## OH-terminated α-cristobalite SiO₂(101) with 4.9 single Si-OH groups per nm², band of the antisymmetric Si-O stretch of O bonded to La and two Si (one mode per cell) at the reacting site after the step La-O-H* + Hf(NMe2)4 → La-O-Hf(NMe2)3* + HNMe2 (earlier: LaCp3 binds at O-H and loses Cp as CpH, then H2O replaces the grafted group's Cp with OH, releasing CpH (twice)), 1.6 nm² surface cell
r2SCAN+rVV10 results
remark: not checked against measurements; other bonds also changed, which the equation doesn't show; the product may have lower forms
infrared band strength per cell for out-of-plane polarisation: 150 km/mol

## amorphous InGaZnO4 with 6.9 OH per nm², band of the Ga-O stretch of O bonded to Ga and Si (one mode per cell) at the reacting site before the step O-H* + O-SiH2(NEt2)* → (O)2SiH2* + HNEt2 (earlier: SiH2(NEt2)2 binds at O-H and loses NEt2 as HNEt2), 1.2 nm² cell
rev-vdW-DF2 results
remark: not checked against measurements; one small patch, and a learned potential made the glass
infrared band strength per cell for out-of-plane polarisation: 9.3 km/mol